Simulation summary

- InAlPAs (space group R3m), (11-20) surface, 8.2 Å film: LDA (remark: doubtful: it includes the strain energy of another functional's geometry) surface energy σ 0.78 J/m²
- orthorhombic W2Mo (space group Cmme): r²SCAN N(E) within ~0.2 eV of EF 0.460 states/eV per atom
- BiSb3Te3Se3, nanosheet: PBEsol+D3(BJ) calculated band gap 0.18 eV
- KNO3-IV(010) surface, 7.9 Å slab: HSE calculated band gap 4.48 eV
- tetragonal Ga4Sb3Bi (space group P-4m2), Ga-site Si (Si_Ga) (next to 2 Bi and 2 Sb), substituted fraction x = 1/16: PET-OMat-S (machine-learned potential) energy of substitution 0.94 eV
- monoclinic InCu7O4 (space group C2/m), neutral In-on-Cu antisite (In_Cu) (site 3 of 4), pure-element reservoirs, 24-atom supercell: GGA-PBE formation energy 0.06 eV
- trigonal MgZnSe2 (space group P3m1): GGA-PBE a 4.141 Å, unit-cell parameter c 20.39 Å
- monoclinic Pb2Sn4S3Se3 (space group Pm), neutral Se-on-Pb antisite (Se_Pb) (next to 5 S and 1 Se), periodic cell with 24 atoms: GGA-PBEsol average outward relaxation of the first-neighbor shell around the defect 0.097 Å, maximum host-atom displacement Δr_max 0.562 Å
- LiCoF4 (space group P21/c), (010) surface, 7.2 Å film: GGA-PBE (remark: not the ground state) net spin moment 0.56 μB per atom
- α-MgCl2 (space group R-3m), nanosheet, 2-layer-thick film: revPBE+D3(BJ) EA 2.03 eV
- In (space group P63/mmc), Sn substituting for In (site 2 of 2), 25% Sn: GGA-PBE a 3.375 Å, unit-cell parameter c 11.25 Å, ⟨dNN⟩ (dopant site, 12-fold coordination) 3.393 Å, change in average atomic volume 0.651 %
- CdZnMo2O8 (space group P2): GGA-PBE (remark: doubtful) hole effective mass mh* harmonically averaged over directions 1.819 m_0